DFT results

According to SG4, Ag₂HgSnS₃Te in Cm has a volume of 25.6 Å³/atom.

According to EAM (force field), Fe₄Pd₄Ni₅ in I4/m has a volume of 12.5 Å³/atom.